Computed values

crystal & space group & system & functional & result \\
\hline
ordered SrS$_{0.5}$Se$_{0.5}$ & #166 & - & HSE06+BSE & refractive index at λ = 589 nm from the Bethe–Salpeter equation 2.437 \\
H2HgNCl & Pmma & -1% uniaxial strain along [010] & r2SCAN+rVV10 & V/N 15.0 Å³ per atom \\